Calculated properties

compound & space group & system & method & remark & result \\
\hline
Sb in Cu at 300 °C & - & - & our DFT code (LDA) & - & impurity–vacancy binding energy 0.597 eV; exchange barrier E$_{ex}$ 0.490 eV; solute tracer diffusion activation energy 1.66 eV; log base 10 of the solute diffusivity in square centimeters per second -16.65 \\
Ba$_{3}$Se$_{2}$F$_{2}$ & R-3m & K$_{Ba}$ center & the study of a defect (r2SCAN+rVV10, against HSE06's band edges, with one trapped carrier's self-interaction removed) & - & defect formation energy at mid-gap under the most favorable growth conditions -0.25 eV; emission peak energy 2.34 eV; classical capture barrier 3.31 eV \\
Nb solute in Cu under −1.5 GPa at T = 550 °C & - & - & our DFT code (LDA) & positive pressure is hydrostatic tension & impurity–vacancy binding energy 0.199 eV; solute relaxation volume 8.28 Å^3; attempt frequency 5.53 THz; log base 10 of the solute diffusivity in square centimeters per second -14.37 \\
Fe Σ5(210) grain boundary co-doped with B and Hf & - & - & VASP (PBEsol) & - & boundary energy σ$_{GB}$ -1.96 J m⁻²; E$_{seg}$ -2.05 eV per solute; GB expansion δz 1.21 angstrom \\
SrIr$_{3}$B & Pm-3m & - & r2SCAN+rVV10 & - & crystal density 14.68 g cm⁻³; atomization energy per atom 6.34 eV/atom; N(E$_{F}$) 0.402 per eV per atom \\
WSe$_{2}$ doped to 10^20.7 cm⁻³ with niobium, grown at 1100 °C in 10^−3.5 bar of hydrogen with the anion chemical potential a fraction 0.3 of the way from the anion-poor to the anion-rich limit, and subsequently annealed at 425 °C & - & - & VASP (PBEsol) & - & log₁₀ of the valence-band hole concentration in cm⁻³ 20.70; acceptor transition level relative to the VBM 0.0789 eV; log₁₀(solubility/cm⁻³) 21.23; dopant supersaturation -0.383 eV \\
RbPbF$_{3}$ & Pnma & - & DFT (r2SCAN) & - & volume per atom 20.8 Å³ per atom \\
Tl$_{2}$CO$_{3}$ & C2/m & - & r2SCAN+rVV10 & - & magnetization M 0.00 Bohr magnetons per atom \\
L12 PtAu$_{3}$ & Pm-3m & - & r2SCAN+rVV10 & - & calculated bandgap 0.00 eV \\
Sn$_{2}$TeO$_{7}$(100) surface & C222$_{1}$ & - & HSE06, with the vacuum from r2SCAN+rVV10 & - & HSE06 depth of the valence band maximum below the vacuum level 11.35 eV; electron affinity (EA) from the HSE06 hybrid functional 8.93 eV \\
Ba–O pair defect (host: Ga$_{20}$In$_{16}$N$_{36}$, thickness: 10 nm) & - & - & VASP (HSE06 on PBE+U geometries) & - & transition level referenced to the VBM 0.6584 eV; e⁻ capture barrier 0.251 eV; log10 of the SRH recombination lifetime -7.47 s; log₁₀ IQE at 10 A/cm² 0.453 % \\
LiZn$_{5}$SiP$_{9}$ & Pnma & - & hybrid DFT (HSE06) & - & calculated bandgap 0.71 eV \\
LiLu2Pd & Fm-3m & - & DFT (r2SCAN) & - & calculated bandgap 0.00 eV \\
AgCu2PS4 & Pmn21 & - & DFT (r2SCAN) & - & magnetization M 0.00 Bohr magnetons per atom \\
CrMn$_{3}$NiSb$_{4}$ & Pm & - & DFT (r2SCAN) & - & largest atomic magnetic moment 3.99 μB; μ_0M_s 0.96 T; absolute DOS spin polarization at E$_{F}$ 51 %; energy by which FM order is favored over the best competing order 8 meV per magnetic atom \\
Y$_{2}$TeS$_{2}$ & C2/c & - & r2SCAN+rVV10 & - & volume per atom 28.1 Å³ per atom \\
SmRu$_{2}$B$_{2}$(111) surface & Fddd & - & RPBE & - & DFT-RPBE N$_{2}$ dissociation barrier starting from the gas-phase molecule 0.64 eV; dissociation barrier of adsorbed N$_{2}$ (RPBE) 1.53 eV; RPBE energy of the N$_{2}$ dissociation transition state relative to the gas-phase molecule and clean surface 0.64 eV; non-dissociative N$_{2}$ adsorption energy with the RPBE functional -0.89 eV; dissociative chemisorption energy of N$_{2}$ with fragments on neighbouring sites at the RPBE level -0.41 eV \\
Ba$_{3}$La$_{4}$O$_{9}$ & P-3m1 & - & DFT (r2SCAN) & - & E$_{f}$ -3.35 eV/atom \\
crystal of CdTe grown at anion share 0.3 and a temperature of 450 °C, with arsenic doping of 10^17.5 per cm³ & - & - & VASP (PBEsol with hybrid band edges) & - & log₁₀ of the valence-band hole concentration in cm⁻³ 16.94; acceptor transition level relative to the VBM 0.0729 eV; log10 of the compensating charge density in e/cm³ 17.26; dopant supersaturation 0.174 eV \\
Th$_{3}$Sn & Pm-3m & - & DFT-PBE & - & crystal density 11.22 g cm⁻³; decomposition energy (negative if stable) 26 meV per atom; atomization energy per atom 5.81 eV/atom; N(E$_{F}$) 1.37 per eV per atom \\
CuBr, doped with 10^16.5 cm⁻³ Na, grown at 340 °C with anion share 1 & - & - & VASP (PBEsol with hybrid band edges) & - & log₁₀ of the valence-band hole concentration in cm⁻³ 16.28; acceptor transition level relative to the VBM 0.238 eV; log10 of the compensating charge density in e/cm³ 20.01; log₁₀(solubility/cm⁻³) 18.89; dopant supersaturation -0.291 eV \\
Sr$_{3}$P$_{6}$O$_{6}$N$_{8}$ & P-3 & - & r2SCAN+U ΔSCF, scaled to measurement & - & estimated E$_{abs}$ (Eu²⁺, lowest 4f→5d) 2.82 eV \\
CrIr$_{3}$ & Pm-3m & - & DFT-PBE & - & magnetization M 0.30 Bohr magnetons per atom \\
HfO2: monoclinic HfO2 with 2 F and 1 Ti added, and 1 Hf and 1 O removed, structure 080b5b & - & - & our DFT code (PBEsol) & - & net change in energy since the start -1.03 eV \\
anosovite-type Ta$_{3}$N$_{5}$(110) surface & - & - & r2SCAN+rVV10 & - & surface energy σ 1.46 J m⁻² \\
LiYTe2 & P-3m1 & - & r2SCAN+rVV10 & - & crystal density 5.15 g cm⁻³; atomization energy per atom 4.28 eV/atom \\
GaP, doped with 10^15.6 cm⁻³ Mg, grown at 800 °C with anion share 0.5 and 10^−1 bar of hydrogen, annealed at 475 °C & - & - & HSE (33% exact exchange) defect and phase energies in mass action & - & dopant supersaturation -0.829 eV \\
marcasite-type RuP$_{2}$(101) surface & - & - & PET-MAD & - & adsorption energy of intact CH$_{4}$ from a machine-learned potential, with geometries optimized by the same potential -0.25 eV \\
BaZn$_{2}$Cl$_{6}$ & P-31m & - & r2SCAN+rVV10 & - & calculated min. direct gap 5.15 eV \\
NaSrSb & P4/nmm & - & hybrid DFT (HSE06) & - & calculated bandgap 1.56 eV \\
CsTlF$_{2}$ & P2$_{1}$/m & - & DFT (r2SCAN) & - & high-frequency dielectric constant ε$_{∞}$ (r2SCAN) 2.98 \\
TlSbO3 & P-31c & (0001) surface & r2SCAN+rVV10 & - & semilocal ionization energy 5.29 eV; electron affinity χ from a semilocal functional 2.56 eV \\